First-principles data

compound & symmetry & system & functional & result \\
\hline
Ag6CoF12(0001) slab & R-3 & terminated by 3 F, with 3 F and 3 Ag beneath & DFT-r2SCAN & local moment on the silver atoms nearest the surface 0.29 Bohr magnetons \\
ordered Ca3BiAs0.5P0.5 & P2_1/c & Bi vacancy (VBi) & r2SCAN+rVV10 with HSE06 band edges & 0–0 transition energy for hole capture starting from charge state +1 0.71 eV; lattice relaxation energy for hole capture by the +1 charge state 0.32 eV; average phonon energy for hole capture in charge state +1 21 meV; lower bound on the Huang–Rhys factor S for hole capture in charge state +1 14.9; classical energy barrier for hole capture by multiphonon emission at charge +1 0.12 eV; peak photon energy emitted if hole capture by the +1 charge state is radiative 0.39 eV \\